First-principles data

alpha-beryllium oxide, F_{O} defect, net charge +1 e by DFT-r2SCAN → separation between the fluorine atom and each of its 3 nearest beryllium atoms 1.81 Å, harmonic fluorine–beryllium stretch constant for the 3 closest beryllium atoms -1.1 eV/Å², interatomic distance r(F–Be) to the 4th closest Be atom 1.89 Å, bond-stretching force constant k between F and its 4th closest Be atom -2.1 eV/Å²